{"compound": "MnAl2Ge", "space_group": "Cmcm", "system": "+3% equibiaxial strain in (010)", "method": "PBEsol+DMFT", "largest screened d-shell local moment in the paramagnetic phase [μB]": 0.367, "largest instantaneous d-shell magnetic moment [μB]": 1.917, "mass enhancement factor": 1.367}
{"compound": "Fe2Rh3Pt2", "space_group": "C2/m", "system": "cell parameters taken from Ir2Rh3Pt2", "method": "r²SCAN+rVV10", "density of states within about 0.2 eV of the Fermi energy [states/eV per atom]": 0.897, "spin polarization near the Fermi level [%]": -4.21, "largest atomic spin magnetic moment [μB]": 3.459}
{"compound": "87R-SiC", "system": "+2.4% equibiaxial strain in (11-20)", "method": "DFT (PBEsol)", "E_strain [meV/atom]": 19.73, "mean in-plane normal stress in the tension-positive convention [GPa]": 12.32}
{"compound": "MgMnH6", "space_group": "P312", "method": "DFT (PBEsol)", "remark": "not the ground state", "density ρ [g/cc]": 2.200, "average distance from each atom to its closest neighbor [Å]": 1.672, "unit-cell parameter a [Å]": 4.228, "unit-cell parameter c [Å]": 4.158, "average of the 2 shortest interatomic distances from the H site [Å]": 1.810}
{"compound": "AlAsSiS", "space_group": "P3m1", "system": "+1% biaxial (0001) strain at constant perpendicular cell length", "method": "rev-vdW-DF2", "theoretical minimum direct energy gap [eV]": 1.493}
{"compound": "V6SnSb", "space_group": "Pm-3", "method": "hybrid DFT (HSE06)", "remark": "without LO-TO splitting", "highest phonon wavenumber at q = 0 (without LO–TO splitting) [cm⁻¹]": 277}
{"compound": "Pd4AuCuSn2", "space_group": "Pmmm", "system": "-4.5% equibiaxial strain in (001)", "method": "r²SCAN+SOC", "average volume per atom [A^3/atom]": 15.7}
{"compound": "CuPtO3", "space_group": "Cmmm", "method": "PBEsol+SOC", "density of states within about 0.2 eV of the Fermi energy [states/eV per atom]": 0.508}
{"compound": "CaCoF5", "space_group": "C2/m", "system": "-2% biaxial strain in the (001) plane", "method": "DFT (r2SCAN)", "longest Co–X distance (X = first-shell neighbor) [Å]": 1.923, "relative change in the (001) interplanar spacing [%]": 0.268}
{"compound": "Cs2K2HfS4", "space_group": "C222", "method": "GW (G₀W₀@HSE06)", "theoretical minimum direct energy gap [eV]": 4.709}
{"compound": "CuPdAu7", "space_group": "P-31c", "method": "EAM (force field)", "bulk modulus B_0 [GPa]": 168}
{"compound": "CaAuHg3", "space_group": "I4mm", "method": "hybrid DFT (HSE06)", "lowest optical phonon frequency at Γ (imaginary shown as negative) [cm⁻¹]": 32.24}
{"compound": "BeCdZnSe3", "space_group": "Imm2", "system": "-1.2% uniaxial strain along [010]", "method": "DFT-LDA", "E_strain [meV/atom]": 0.841, "tension-positive uniaxial stress [GPa]": -0.969}
{"compound": "Zr3Ta2AlC2", "space_group": "P3m1", "method": "DFT-LDA", "density of states within about 0.2 eV of the Fermi energy [states/eV per atom]": 0.662}
{"compound": "TaTiRh2", "space_group": "P4/mmm", "method": "PET-OMat-S (machine-learned potential)", "remark": "without LO-TO splitting", "highest phonon wavenumber at q = 0 (without LO–TO splitting) [cm⁻¹]": 201}
{"compound": "HfZrSe4", "space_group": "P2/m", "system": "cell parameters taken from ZrTiSe4", "method": "OFR2", "theoretical minimum direct energy gap [eV]": 0.441}